Q: What does SevenNet-0 (machine-learned potential) give for Sr₃Ca₃GeS₈ in R-3m?
A: The wavenumber of the lowest-lying optical phonon at the Brillouin zone centre (negative if imaginary) is 69.75 cm-1.

Task: estimate the PBEsol result for Mo₅RuRhAl in Pmm2.
Answer: wavenumber of the lowest-lying optical phonon at the Brillouin zone centre (negative if imaginary) 128.0 cm-1, electron-phonon coupling constant λ 0.411 and mean free path of electrons at 300 K 5.420 nm

Q: What does SevenNet-l3i5 (machine-learned potential) give for L12 FePd₃ in Pm-3m (+3% (110) biaxial strain)?
A: The wavenumber of the lowest-lying optical phonon at the Brillouin zone centre (negative if imaginary) is 85.99 cm-1.

Q: What does PET-OMAD-S (machine-learned potential) give for GaAlPSb in Pmc2₁ (lattice fixed to that of GaAlAsSb)?
A: The wavenumber of the lowest-lying optical phonon at the Brillouin zone centre (negative if imaginary) is 56.44 cm-1.

Task: estimate the CHGNet 0.3.0 (machine-learned potential) result for Pt₄AlGa₃Ge₄ in P-43m (+2% [001] uniaxial strain).
Answer: wavenumber of the lowest-lying optical phonon at the Brillouin zone centre (negative if imaginary) -48.03 cm-1

Task: estimate the PBEsol result for Ti4V in I4/m.
Answer: wavenumber of the lowest-lying optical phonon at the Brillouin zone centre (negative if imaginary) -49.47 cm-1

Q: What does r2SCAN give for Hf₂GeN₄ in I-42d (+1.2% [001] uniaxial strain)?
A: The wavenumber of the lowest-lying optical phonon at the Brillouin zone centre (negative if imaginary) is 79.22 cm-1, the average high-frequency dielectric constant is 6.838, the zero-frequency electronic refractive index (directional average) is 2.615 and the Δn (n_e − n_o) is 0.107.

Q: What does BEEF-vdW give for SrHfIrAl in F-43m?
A: The wavenumber of the lowest-lying optical phonon at the Brillouin zone centre (negative if imaginary) is 103.3 cm-1, the optical absorption threshold at 10 per micron is 1.277 eV, the reflectance at 589 nm is 63.09 %, the real refractive index (589 nm) is 4.646, the absorption index k at 589 nm is 4.297 and the real refractive index (193 nm) is 1.274.